Compound & Space group & System & Method & Remark & Result \\
\hline
Ti$_{2}$AlCuO$_{6}$ & R3, #146 & -1.2% biaxial strain parallel to (0001) & PBEsol & - & min. optical phonon freq. at Γ (imag. as negative) 96.90 cm⁻¹ \\
In$_{3}$Pd$_{4}$Au & P$\bar{6}$m2, #187 & - & r²SCAN & - & atomic volume 19 Å³ per atom \\
GaYO$_{3}$ & C2/m, #12 & - & SevenNet-l3i5 (machine-learned potential) & - & atomic volume 13 Å³ per atom \\
Pb2ZrTiO6 & P4/mmm & - & vdW-DF2 & doubtful & reciprocal of the direction-averaged inverse hole effective mass 0.466 m0 \\